## uncovered W(110) compared with a SiOCH surrogate, methylated amorphous SiO2 carrying 2.8 Si-bound CH3 and 1.4 OH per nm², initial uptake of tetrakis(dimethylamido)hafnium after the inhibitor butanal (100 Pa; a full layer wherever it stays), precursor supplied at 10 Pa
transition-state theory on optB88-vdW//r²SCAN+rVV10 (no better than guessing on published processes) results
remark: r2SCAN+rVV10 missed its lab check on sticking probabilities; first steps on ideal surfaces, not a film's selectivity; one patch of a glass that a learned potential made; the slab may have a lower form; this approach missed its lab check on selectivity; uptake on SiOCH may be too high; uptake on W(110) may be too high
log10 of the ratio of the uptake rate on W(110) to that on SiOCH at 150 °C: -16.1
log10 of the ratio of the uptake rate on W(110) to that on SiOCH at 250 °C: -15.1
log10 of the ratio of the uptake rate on W(110) to that on SiOCH at 350 °C: -14.3